Computed values

ordered Sn0.2Ge0.4Si0.4 (Cm) by r2SCAN (remark: doubtful) → electron band mass 0.16 m_e
MoCrO6 (Amm2), +3.6% biaxial strain parallel to (001), zero out-of-plane strain by r2SCAN → electron band mass 1.22 m_e
Sr2HfGeO6 (Fm-3m) by revTPSS → electron band mass 0.36 m_e
rock-salt MgS, +2% biaxial strain parallel to (001), zero out-of-plane strain by PBEsol → electron band mass 0.35 m_e
ordered Mg0.5Cd0.25Zn0.25O (Pm), (001) biaxial strain, ε = +0.8% by revPBE+D3(BJ) → electron band mass 0.26 m_e
orthorhombic SiSe2 (Ibam) by PBE+D3 → electron band mass 0.71 m_e
Cs4RhCuC4 (P-3m1), (11-20) biaxial strain, ε = +3% by vdW-DF (remark: doubtful) → electron band mass 0.59 m_e
MgSn3Cd2O6 (P4mm), P = 1.5 GPa by optB88-vdW → electron band mass 1.33 m_e
SnPbO3 (Amm2), -3.6% biaxial strain in the (001) plane, other dimensions held by GLLB-SC → electron band mass 0.35 m_e
AsSbSe3 (R3m) by PBE+D3(BJ) (remark: doubtful: the gap is so narrow that the bands may be inverted) → electron band mass 0.15 m_e
GeSiO4 (P63), at 9 GPa by PBE → electron band mass 0.53 m_e
YSc2Al3N6 (C2/m) by PBEsol → electron band mass 0.35 m_e